Calculated properties

rev-vdW-DF2 predicts that BHCl₂(ads) on Rh(211) (remark: some starts fell apart, so it may be short-lived) has a closest Cl(ads)–Rh(surf) contact of 2.44 angstrom, a closest B(ads)–Rh(surf) contact of 2.13 angstrom, a closest H(ads)–Rh(surf) contact of 1.75 angstrom, a longest chlorine-boron bond length in the adsorbate of 1.88 angstrom and a B-H bond length of the adsorbed species of 1.34 angstrom.